formula, case, theory, remark, site spin magnetisation (Voronoi-cell integration) [electrons], N_s↑ − N_s↓ in the atom's PAW sphere [electrons], site-projected net spin of p character (PAW sphere) [electrons], d-projected spin magnetization within the atom's PAW sphere [electrons]
diamond cubic elemental silicon, "(Si_i + B_Si) complex, charge 0, spin 1/2, about Cs symmetry, nucleus: Si with 1 B at 2.02 Å and 3 Si at 2.35 to 2.38 Å, 2.02 Å from the atom with the most spin", HSE, this charge is never the stable one, 0.012, 0.002, -0.004, 0.005